Relaxed structures from a DFT study of P on Sb's site at the Sb core of the 30° Shockley partial in GaSb (F-43m)

They can include metastable forms and reference structures, such as a clean host or a free molecule. Learned potentials proposed many of the starting structures, and made any amorphous part.

The defect in the dipole's cell (Ga288PSb287), relaxed in r2SCAN:
576
Lattice="23.1983 -21.2788 1.0439 21.9976 21.2788 -0.9209 0 0 17.3492" pbc="T T T"
Sb 13.518 10.182 -0.388
Ga 31.06 11.108 -0.334
Sb 18.606 6.636 -0.197
Sb 26.131 6.628 -0.164
Ga 21.117 7.513 -0.163
Ga 28.625 7.511 -0.224
Sb 21.09 10.167 -0.176
Sb 28.593 10.165 -0.226
Ga 23.598 11.048 -0.171
Ga 16.045 11.055 -0.248
Sb 16.072 13.719 -0.218
Ga 26.094 14.588 -0.17
Sb 23.709 3.086 -0.078
Ga 18.671 3.983 -0.126
Ga 26.202 3.975 -0.106
Sb 23.596 13.702 -0.133
Ga 18.596 14.596 -0.143
Sb 26.178 17.238 -0.121
Sb 18.665 17.254 -0.053
Ga 21.188 18.152 -0.025
Sb 14.006 -0.484 0.142
Ga 16.452 0.447 0.054
Ga 23.826 0.432 0.051
Ga 13.987 -3.145 0.281
Ga 29.064 -3.095 0.264
Sb 31.693 -7.502 0.434
Sb 34.229 -3.875 0.434
Ga 11.606 -6.831 0.505
Ga 34.211 -6.562 0.536
Sb 11.569 -4.222 0.481
Sb 9.06 -7.527 0.614
Ga 6.711 -3.219 0.591
Ga 36.777 -3.034 0.93
Sb 6.667 -0.516 0.894
Ga 4.237 0.447 1.037
Sb 44.598 -0.46 1.181
Ga 42.123 0.446 1.247
Sb 4.582 3.096 1.303
Sb 36.935 -0.388 1.408
Ga 7.125 3.991 1.38
Sb 7.181 6.651 1.481
Ga 37.317 4.058 1.622
Sb 37.354 6.696 1.658
Ga 9.718 7.501 1.693
Sb 12.36 3.045 1.833
Sb 34.831 3.226 1.825
Ga 32.354 7.587 1.791
Sb 32.329 10.232 1.811
Ga 12.258 11.099 1.754
Ga 14.866 3.976 1.95
Sb 14.813 6.636 1.863
Sb 29.886 6.641 1.936
Sb 17.314 10.178 1.934
Sb 10.369 -0.692 2.001
Ga 29.947 3.984 2.003
Sb 22.374 6.624 2.015
Ga 17.331 7.518 1.956
Ga 24.876 7.505 2.006
Sb 24.843 10.158 1.995
Ga 27.341 11.041 1.952
Ga 19.832 11.055 1.99
Sb 19.847 13.713 2.028
Sb 27.335 13.691 1.981
Ga 22.359 14.597 2.046
Sb 32.52 -0.433 2.132
Sb 19.94 3.09 2.067
Sb 27.463 3.09 2.065
Ga 22.442 3.97 2.077
Sb 22.438 17.254 2.121
Ga 24.958 18.15 2.09
Sb 25.129 -0.454 2.21
Ga 20.089 0.44 2.239
Ga 27.621 0.436 2.167
Ga 22.769 -17.269 2.348
Sb 17.6 -0.451 2.284
Ga 12.729 0.436 2.257
Sb 20.265 -18.167 2.382
Sb 22.834 -14.613 2.43
Ga 25.347 -13.731 2.44
Ga 22.828 -6.642 2.439
Sb 22.765 -3.988 2.368
Ga 17.727 -3.105 2.384
Ga 25.268 -3.107 2.373
Ga 17.848 -13.708 2.495
Sb 17.852 -11.058 2.521
Sb 25.37 -11.072 2.472
Ga 20.351 -10.177 2.473
Ga 27.884 -10.188 2.52
Sb 20.327 -7.523 2.455
Sb 27.877 -7.528 2.493
Ga 15.308 -6.66 2.532
Sb 15.237 -4.006 2.463
Sb 30.353 -3.978 2.477
Ga 32.864 -3.051 2.531
Ga 30.393 -6.638 2.576
Ga 10.337 -3.278 2.622
Sb 32.943 -11.097 2.686
Ga 12.846 -10.219 2.66
Sb 12.831 -7.579 2.695
Sb 35.479 -7.499 2.74
Ga 34.809 0.713 2.662
Ga 7.831 -6.711 2.829
Sb 7.839 -4.073 2.831
Ga 38.013 -6.652 2.983
Ga 8.106 0.425 2.971
Sb 38.07 -3.99 3.072
Ga 40.621 -3.126 3.169
Sb 3.061 -0.463 3.214
Ga 0.586 0.451 3.282
Sb 40.891 -0.471 3.402
Ga 38.424 0.396 3.505
Sb 8.431 3.049 3.524
Sb 38.539 3.088 3.734
Ga 36.11 7.561 3.846
Ga 10.994 3.88 3.923
Sb 10.995 6.572 3.894
Ga 33.622 4.183 3.981
Sb 33.583 6.792 3.974
Ga 13.515 7.501 4.005
Sb 13.519 10.181 3.951
Ga 31.091 11.06 4.022
Sb 18.599 6.63 4.142
Ga 28.633 7.519 4.112
Sb 28.597 10.169 4.11
Ga 16.042 11.063 4.091
Sb 16.065 13.73 4.123
Sb 16.15 3.09 4.162
Sb 31.207 3.096 4.156
Ga 18.665 3.974 4.216
Ga 26.203 3.969 4.229
Sb 26.14 6.624 4.171
Ga 21.111 7.508 4.176
Sb 21.088 10.165 4.161
Ga 23.595 11.047 4.167
Sb 23.607 13.705 4.203
Ga 18.591 14.598 4.201
Ga 26.112 14.588 4.17
Sb 26.165 17.247 4.246
Ga 31.275 0.413 4.31
Sb 23.711 3.085 4.256
Sb 18.659 17.256 4.292
Ga 21.185 18.15 4.309
Sb 21.388 -0.452 4.394
Sb 28.805 -0.454 4.391
Ga 16.287 0.445 4.426
Ga 23.875 0.434 4.371
Sb 24.005 -18.165 4.509
Ga 26.529 -17.273 4.519
Ga 21.496 -3.105 4.524
Sb 13.786 -0.477 4.541
Ga 19.023 -17.272 4.571
Sb 19.083 -14.614 4.644
Sb 26.599 -14.613 4.611
Ga 21.584 -13.725 4.607
Sb 21.598 -11.067 4.639
Ga 24.106 -10.186 4.637
Sb 24.087 -7.529 4.618
Ga 26.598 -6.651 4.646
Ga 19.071 -6.644 4.624
Sb 19 -3.992 4.553
Sb 26.54 -3.996 4.567
Ga 14.002 -3.126 4.644
Ga 29.047 -3.1 4.608
Ga 29.12 -13.725 4.682
Sb 29.157 -11.061 4.704
Ga 16.602 -10.18 4.699
Sb 16.578 -7.53 4.687
Sb 14.116 -11.085 4.794
Ga 31.683 -10.178 4.827
Sb 31.699 -7.5 4.77
Sb 34.25 -3.877 4.769
Ga 11.546 -6.656 4.851
Ga 34.221 -6.563 4.87
Sb 11.52 -3.987 4.868
Sb 9.07 -7.572 4.983
Ga 6.67 -3.144 5.077
Ga 36.822 -3.077 5.248
Sb 6.92 -0.481 5.205
Ga 34.898 0.71 5.176
Ga 4.422 0.45 5.334
Sb 44.519 -0.46 5.551
Ga 42.04 0.447 5.634
Sb 4.598 3.107 5.631
Sb 37.181 -0.457 5.691
Ga 7.141 3.973 5.689
Sb 7.194 6.64 5.802
Ga 37.344 4.064 5.919
Sb 37.361 6.701 5.993
Ga 9.724 7.5 6.023
Sb 34.87 3.212 6.073
Ga 12.258 11.101 6.091
Sb 12.32 3.025 6.188
Sb 14.799 6.62 6.206
Ga 32.351 7.58 6.183
Sb 32.337 10.216 6.187
Ga 14.845 3.953 6.294
Ga 29.936 3.986 6.304
Sb 29.879 6.641 6.276
Ga 17.321 7.508 6.294
Ga 24.878 7.501 6.338
Sb 17.31 10.169 6.269
Sb 24.842 10.154 6.331
Ga 19.828 11.047 6.326
Ga 27.34 11.031 6.292
Sb 27.327 13.68 6.33
Sb 32.746 -0.374 6.412
Sb 19.946 3.091 6.402
Sb 27.454 3.087 6.406
Ga 22.447 3.97 6.414
Sb 22.376 6.624 6.35
Sb 19.85 13.705 6.362
Ga 22.362 14.593 6.38
Ga 24.929 18.158 6.435
Ga 20.119 0.441 6.537
Sb 22.424 17.25 6.461
Sb 17.639 -0.455 6.557
Sb 25.092 -0.459 6.576
Ga 27.571 0.433 6.55
Sb 20.251 -18.166 6.724
Ga 22.759 -17.267 6.689
Sb 22.754 -3.99 6.711
Ga 17.749 -3.108 6.718
Ga 25.259 -3.11 6.714
Sb 22.829 -14.611 6.769
Ga 17.854 -13.703 6.827
Ga 25.341 -13.722 6.779
Sb 25.371 -11.063 6.809
Ga 20.35 -10.175 6.813
Sb 20.322 -7.522 6.799
Sb 27.887 -7.518 6.83
Ga 22.824 -6.644 6.781
Sb 15.269 -4.012 6.801
Sb 30.376 -3.956 6.808
Ga 12.566 0.42 6.763
Sb 17.851 -11.054 6.861
Ga 27.888 -10.18 6.861
Ga 15.318 -6.665 6.861
Ga 30.407 -6.622 6.909
Ga 32.892 -3.012 6.852
Sb 32.946 -11.098 7.021
Ga 12.848 -10.225 6.964
Sb 12.838 -7.587 6.961
Sb 35.477 -7.497 7.082
Ga 10.303 -3.264 7.144
Ga 7.818 -6.72 7.175
Ga 38.008 -6.646 7.334
Sb 7.813 -4.081 7.259
Sb 38.06 -3.982 7.439
Ga 40.61 -3.115 7.52
Sb 3.113 -0.452 7.479
Ga 7.941 0.472 7.5
Ga 0.637 0.455 7.563
Sb 10.292 -0.672 7.754
Sb 40.775 -0.451 7.797
Ga 38.286 0.483 7.943
Sb 8.394 3.086 7.886
Sb 38.512 3.143 8.085
Sb 10.985 6.581 8.236
Ga 36.107 7.568 8.183
Ga 10.976 3.894 8.274
Ga 33.638 4.02 8.3
Sb 33.62 6.679 8.311
Ga 13.51 7.503 8.344
Sb 13.519 10.182 8.288
Ga 16.046 11.056 8.427
Ga 31.072 11.071 8.365
Sb 16.168 3.087 8.497
Sb 31.174 3.124 8.484
Ga 18.671 3.984 8.549
Sb 18.605 6.637 8.478
Sb 26.129 6.622 8.511
Ga 21.116 7.511 8.513
Ga 28.623 7.505 8.454
Sb 21.088 10.166 8.499
Sb 28.591 10.156 8.45
Ga 23.594 11.045 8.505
Sb 16.076 13.72 8.457
Sb 23.597 13.701 8.544
Ga 18.601 14.597 8.533
Ga 26.097 14.583 8.514
Ga 31.404 0.48 8.555
Sb 23.707 3.082 8.597
Ga 26.2 3.97 8.569
Sb 26.128 17.239 8.591
Sb 18.68 17.255 8.626
Sb 21.335 -0.452 8.747
Sb 28.911 -0.445 8.689
Ga 16.459 0.449 8.732
Ga 23.825 0.43 8.726
Ga 21.209 18.152 8.659
Sb 24.013 -18.162 8.838
Ga 26.533 -17.266 8.85
Sb 14.016 -0.484 8.823
Ga 19.02 -17.268 8.915
Sb 26.603 -14.61 8.941
Ga 21.582 -13.724 8.947
Sb 18.989 -3.988 8.905
Sb 26.55 -3.986 8.9
Ga 21.486 -3.105 8.869
Ga 29.063 -3.095 8.938
Sb 19.079 -14.61 8.984
Ga 29.13 -13.742 9.011
Sb 21.602 -11.067 8.976
Sb 29.16 -11.072 9.038
Ga 16.59 -10.184 9.041
Ga 24.109 -10.184 8.976
Sb 16.562 -7.531 9.033
Sb 24.095 -7.526 8.954
Ga 19.057 -6.643 8.967
Ga 26.605 -6.643 8.981
Ga 14.031 -3.147 8.981
Sb 14.092 -11.062 9.137
Sb 31.694 -7.503 9.108
Sb 34.232 -3.875 9.107
Ga 31.682 -10.182 9.162
Ga 11.609 -6.831 9.178
Ga 34.213 -6.562 9.21
Sb 11.623 -4.219 9.187
Sb 9.076 -7.577 9.319
Ga 6.612 -3.133 9.477
Ga 36.781 -3.035 9.602
Sb 6.654 -0.456 9.615
Ga 4.219 0.477 9.722
Sb 44.607 -0.459 9.859
Ga 42.129 0.444 9.923
Sb 4.568 3.118 9.979
Sb 36.937 -0.389 10.081
Ga 7.124 3.978 10.054
Sb 7.182 6.642 10.156
Ga 37.318 4.056 10.296
Sb 37.354 6.695 10.333
Ga 9.717 7.497 10.368
Ga 12.257 11.097 10.429
Sb 12.357 3.042 10.508
Sb 34.831 3.224 10.499
Sb 14.811 6.635 10.538
Ga 32.355 7.586 10.482
Sb 32.331 10.23 10.518
Ga 14.864 3.974 10.624
Sb 29.887 6.641 10.614
Ga 17.33 7.518 10.632
Sb 17.314 10.177 10.61
Ga 27.341 11.041 10.626
Sb 10.367 -0.687 10.681
Sb 19.94 3.09 10.742
Sb 27.463 3.09 10.741
Ga 29.947 3.984 10.681
Sb 22.374 6.624 10.691
Ga 24.876 7.505 10.681
Sb 24.844 10.158 10.67
Ga 19.831 11.055 10.666
Sb 19.848 13.713 10.705
Sb 27.336 13.691 10.664
Ga 22.36 14.598 10.725
Sb 32.52 -0.434 10.806
Ga 27.621 0.436 10.843
Ga 22.443 3.971 10.753
Sb 22.441 17.254 10.824
Ga 24.961 18.151 10.808
Sb 25.129 -0.454 10.885
Ga 12.731 0.434 10.935
Ga 20.093 0.441 10.917
Ga 22.77 -17.268 11.024
Sb 22.765 -3.988 11.044
Ga 25.269 -3.106 11.048
Sb 17.605 -0.451 10.963
Sb 20.266 -18.168 11.057
Sb 22.835 -14.613 11.104
Ga 25.347 -13.73 11.117
Sb 25.37 -11.071 11.147
Ga 20.351 -10.177 11.147
Sb 20.327 -7.524 11.13
Ga 22.829 -6.643 11.114
Ga 17.734 -3.105 11.076
Ga 17.849 -13.708 11.169
Sb 17.853 -11.058 11.195
Ga 27.884 -10.188 11.193
Sb 27.877 -7.528 11.166
Ga 15.309 -6.659 11.213
Ga 30.393 -6.638 11.249
Sb 15.246 -4.006 11.173
Sb 30.353 -3.978 11.15
Ga 32.864 -3.052 11.203
Ga 12.845 -10.215 11.34
Ga 10.332 -3.277 11.296
Ga 34.81 0.71 11.334
Sb 32.942 -11.1 11.361
Sb 12.83 -7.575 11.374
Sb 35.479 -7.501 11.415
Ga 7.831 -6.706 11.507
Sb 7.839 -4.068 11.617
Ga 38.013 -6.653 11.657
Sb 38.071 -3.991 11.745
Ga 8.111 0.422 11.688
Ga 40.622 -3.127 11.842
Sb 3.063 -0.46 11.9
Ga 0.587 0.451 11.965
Sb 40.892 -0.472 12.075
Ga 38.425 0.394 12.178
Sb 8.427 3.047 12.211
Sb 38.54 3.086 12.408
Ga 36.112 7.561 12.522
Ga 10.992 3.872 12.602
Sb 10.992 6.566 12.57
Sb 13.517 10.177 12.626
Ga 33.625 4.177 12.66
Sb 33.588 6.785 12.656
Ga 13.512 7.496 12.68
Ga 31.081 11.098 12.718
Sb 16.147 3.087 12.837
Sb 31.209 3.094 12.832
Sb 18.599 6.629 12.817
Sb 26.143 6.63 12.846
Ga 28.636 7.525 12.788
Sb 21.09 10.166 12.837
Sb 28.6 10.178 12.786
Ga 23.598 11.05 12.843
Ga 16.04 11.06 12.766
Sb 16.061 13.727 12.799
Sb 23.714 3.089 12.931
Ga 18.663 3.973 12.891
Ga 26.205 3.974 12.905
Ga 21.112 7.509 12.852
Sb 23.607 13.706 12.88
Ga 18.586 14.596 12.876
Ga 26.109 14.594 12.852
Ga 23.878 0.437 13.047
Ga 31.276 0.411 12.985
Sb 26.213 17.247 12.957
Sb 18.647 17.254 12.971
Ga 21.168 18.149 12.992
Sb 21.392 -0.45 13.07
Sb 28.806 -0.454 13.066
Ga 16.288 0.442 13.102
Sb 24.004 -18.164 13.187
Ga 19.023 -17.273 13.245
Ga 26.528 -17.271 13.206
Sb 19.011 -3.992 13.236
Sb 26.541 -3.996 13.241
Ga 21.504 -3.103 13.203
Sb 13.784 -0.48 13.217
Sb 19.084 -14.615 13.318
Sb 26.598 -14.613 13.291
Ga 21.585 -13.726 13.282
Sb 21.6 -11.068 13.313
Ga 24.106 -10.186 13.313
Sb 24.088 -7.53 13.293
Ga 26.598 -6.651 13.32
Ga 19.073 -6.645 13.301
Ga 13.965 -3.129 13.342
Ga 29.049 -3.1 13.282
Ga 29.12 -13.726 13.354
Sb 29.157 -11.062 13.377
Ga 16.605 -10.181 13.375
Sb 16.58 -7.532 13.365
Sb 31.698 -7.501 13.443
Sb 34.249 -3.878 13.442
Sb 14.119 -11.085 13.471
Ga 31.683 -10.178 13.5
Ga 11.537 -6.642 13.523
Ga 34.22 -6.564 13.543
Sb 11.461 -3.976 13.576
Sb 9.052 -7.519 13.689
Ga 34.899 0.704 13.848
Ga 36.82 -3.079 13.919
Sb 6.944 -0.523 13.927
Ga 6.767 -3.219 13.957
Ga 4.44 0.423 14.02
Sb 44.512 -0.461 14.229
Ga 42.034 0.448 14.309
Sb 4.606 3.089 14.307
Sb 37.183 -0.46 14.364
Ga 7.139 3.982 14.369
Sb 7.192 6.646 14.477
Ga 37.345 4.061 14.593
Sb 34.874 3.204 14.749
Sb 37.364 6.698 14.667
Ga 9.724 7.5 14.697
Ga 12.257 11.1 14.765
Sb 12.308 3.003 14.867
Sb 14.793 6.61 14.881
Ga 32.351 7.584 14.857
Sb 17.307 10.164 14.943
Sb 32.338 10.223 14.861
Ga 14.836 3.939 14.97
Ga 29.938 3.987 14.978
Sb 22.386 6.636 15.025
Sb 29.88 6.643 14.951
Ga 17.316 7.501 14.969
Ga 24.889 7.522 15.013
Sb 24.864 10.182 15.006
Ga 19.826 11.043 15.001
Ga 27.368 11.074 14.966
Sb 19.845 13.702 15.037
Sb 27.366 13.738 15.005
Sb 32.747 -0.376 15.086
Sb 19.951 3.096 15.077
Sb 27.456 3.09 15.081
Ga 22.452 3.98 15.089
Ga 22.355 14.59 15.055
Sb 22.413 17.247 15.137
Ga 24.919 18.144 15.109
Sb 17.641 -0.454 15.232
Ga 20.122 0.445 15.212
Ga 27.573 0.435 15.225
Sb 25.095 -0.457 15.251
Sb 20.25 -18.166 15.4
Ga 22.759 -17.268 15.367
Sb 22.829 -14.611 15.445
Sb 22.762 -3.99 15.387
Ga 17.747 -3.107 15.392
Ga 25.264 -3.109 15.389
Ga 12.54 0.387 15.434
Ga 17.856 -13.705 15.501
Ga 25.341 -13.724 15.458
Sb 17.855 -11.056 15.536
Sb 25.371 -11.064 15.486
Ga 20.353 -10.176 15.488
Ga 27.887 -10.179 15.534
Sb 20.325 -7.523 15.474
Sb 27.887 -7.518 15.504
Ga 15.315 -6.667 15.535
Ga 22.827 -6.644 15.456
Sb 15.264 -4.014 15.476
Sb 30.376 -3.956 15.482
Ga 32.892 -3.013 15.526
Ga 12.85 -10.219 15.637
Sb 12.832 -7.58 15.632
Ga 30.406 -6.622 15.583
Sb 32.944 -11.098 15.696
Sb 35.473 -7.499 15.756
Ga 10.1 -3.33 15.838
Ga 7.82 -6.5 15.856
P 7.827 -4.082 15.925
Ga 38.004 -6.648 16.009
Sb 38.049 -3.984 16.114
Ga 40.595 -3.115 16.194
Sb 3.103 -0.465 16.153
Ga 0.631 0.454 16.238
Ga 7.946 0.51 16.181
Sb 10.252 -0.717 16.425
Sb 40.768 -0.451 16.472
Ga 38.281 0.484 16.618
Sb 8.399 3.109 16.565
Sb 38.511 3.143 16.76
Ga 10.982 3.9 16.95
Sb 10.987 6.585 16.91
Ga 36.109 7.568 16.855
Ga 33.64 4.015 16.971
Sb 33.623 6.674 16.979
Ga 13.511 7.504 17.018
Ga 31.405 0.479 17.229
Sb 16.167 3.085 17.171
Sb 31.175 3.123 17.158
Sb 21.336 -0.451 17.421
Sb 28.912 -0.445 17.363
Sb 24.015 -18.165 17.513
Ga 26.542 -17.281 17.527
Ga 21.49 -3.103 17.541
Ga 19.019 -17.268 17.591
Sb 26.605 -14.62 17.617
Ga 21.582 -13.725 17.623
Sb 24.096 -7.526 17.629
Ga 19.058 -6.643 17.639
Sb 18.994 -3.989 17.573
Sb 26.553 -3.986 17.576
Sb 19.079 -14.61 17.66
Ga 29.127 -13.738 17.686
Sb 21.603 -11.067 17.652
Sb 29.158 -11.07 17.713
Ga 16.593 -10.185 17.713
Ga 24.11 -10.183 17.651
Sb 16.563 -7.533 17.704
Ga 26.607 -6.643 17.656
Sb 14.095 -11.062 17.807
Ga 31.681 -10.181 17.836
